[DFT-PBEsol] Mn₂N in P6₃/mmc, no. 194, (0001) in-plane biaxial strain of +3.6%: electronic density of states near the Fermi level (within about 0.2 eV) = 0.769 states/eV per atom, strain energy = 42.96 meV atom⁻¹, average in-plane stress (tensile positive) = 21.42 GPa
[hybrid DFT (HSE06)] ZnMoO₄ in P2₁/c, no. 14, (001) in-plane biaxial strain of -1%: calculated E_g^dir = 5.796 eV; vs lab value: unstrained ZnMoO4 (wolframite, P2/c): band gap = 3.22 eV
[HSE06+D3] ordered BeBr₁.₅I₀.₅ in Cm, no. 8: mass per unit volume = 3.407 g cm⁻³, average nearest-neighbor distance ⟨d_NN⟩ = 2.220 angstrom, cell parameter a = 12.56 angstrom, lattice constant b = 5.648 angstrom, cell parameter along the c axis = 5.923 angstrom, angle between the a and c axes of the conventional cell = 116.8 °
[optB86b-vdW] Ba₂SrRuS₆ in I4/m, no. 87: electronic density of states near the Fermi level (within about 0.2 eV) = 0.561 states/eV per atom, spin polarization near the Fermi level = -15.63 %, maximum spin magnetic moment on a single atom = 0.221 μ_B
[DFT (r2SCAN)] Ba₂YZrO₆ in C2/m, no. 12, (001) in-plane biaxial strain of +1.2%: cell parameter a = 10.64 angstrom, lattice constant b = 6.142 angstrom, cell parameter along the c axis = 6.092 angstrom, mass per unit volume = 5.675 g cm⁻³, average nearest-neighbor distance ⟨d_NN⟩ = 2.244 angstrom, shortest Zr–neighbor distance in the first coordination shell = 2.103 angstrom
[HSEsol] ordered Mg₀.₅Cd₀.₅Te in P4/mmm, no. 123: calculated bandgap energy = 0.00 eV
[DFT-PBEsol] CaZn₄S₅ in I4̄m2, no. 119 (remark: doubtful: the cell is unstable against strain in DFT): C11 = 113.7 GPa, C12 = 31.42 GPa, C13 = 58.00 GPa, C33 = 98.03 GPa, C44 = -65.26 GPa
[MACE-MPA-0 (machine-learned potential)] Sc3CuO6 in P-1, +3% biaxial strain in the (010) plane, other dimensions held: strain energy = 21.76 meV atom⁻¹, average in-plane stress (tensile positive) = 9.697 GPa
[r2SCAN+D3(BJ)] Ag₃NbSeTe₃ in R3m, no. 160: orientationally averaged effective hole mass (harmonic average) = 0.392 m_e
[DFT-PBEsol] Cd2Sn2SeTe3 in R3m, on the lattice of Pb2Sn2SeTe3 (remark: doubtful: the cells may differ in a second way, such as a distortion that only some of them made, so their differences needn't come from the stated change): electronic density of states near the Fermi level (within about 0.2 eV) = 0.102 states/eV per atom
[DFT (r2SCAN)] La2InGa in P4/mmm: ρλ perpendicular to the c-axis = 26.18 10⁻¹⁶ Ω m², c-axis resistivity scaling figure of merit (ρ_0λ) = 25.04 10⁻¹⁶ Ω m²
[rVV10] VSnS₃Se in P3m1, no. 156: mean atomic volume = 21.8 Å^3/atom
[rev-vdW-DF2] Ni₂SnPb₇ in C2, no. 5 (remark: doubtful: it includes the strain energy of another functional's geometry): ΔE_mix vs. I4/mmm NiSn₄ and I4/mmm NiPb₄ = 2.114 meV atom⁻¹
[DFT (r2SCAN)] CaIn₂P₂ in R3̄m, no. 166: formation energy per atom = -0.77 eV/atom
[PBEsol+D3] Rb₂CaZnF₆ in Fm3̄m, no. 225: mean atomic volume = 15.4 Å^3/atom
[SevenNet-l3i5 (machine-learned potential)] Ca₂ZnO₃ in Immm, no. 71: lowest q = 0 optical phonon frequency ν_opt (minus sign if imaginary) = -113.0 cm^-1
[HSE03] spinel CdIn₂O₄ in Fd3̄m, no. 227: calculated bandgap energy = 2.30 eV
[DFT (r2SCAN)] ordered BeHgS₀.₅Te₁.₅ in Pmm2, no. 25, (001) in-plane biaxial strain of -1%: mean atomic volume = 26.0 Å^3/atom
[DFT-PBEsol] Zr4In2BC in P-3m1: compression modulus = 115 GPa
[DFT-PBEsol] NiCuAl₂ in P4/mmm, no. 123, in the NiPtAl₂ lattice: electronic density of states near the Fermi level (within about 0.2 eV) = 0.250 states/eV per atom, average electron speed at the Fermi level = 9.073 10⁵ m/s, maximum spin magnetic moment on a single atom = 0.000 μ_B
[DFT-PBEsol] Ba₂CaTaO₆ in C2/m, no. 12 (remark: without LO-TO splitting): highest-frequency Γ mode without LO–TO splitting = 755 cm^-1
[DFT (r2SCAN)] ordered Mg₀.₄Cd₀.₆S₀.₈Se₀.₂ in R3m, no. 160, (101̄0) in-plane biaxial strain of -0.75%: strain energy = 0.708 meV atom⁻¹, average in-plane stress (tensile positive) = -0.608 GPa
[MACE-MPA-0 (machine-learned potential)] Ba₃Pd₃Zn₃CdSi₂ in Cm, no. 8: lowest q = 0 optical phonon frequency ν_opt (minus sign if imaginary) = 31.08 cm^-1
[GFN1-xTB (tight binding)] B₄NPAs₂ in Pm, no. 6 (remark: without LO-TO splitting): highest-frequency Γ mode without LO–TO splitting = 843 cm^-1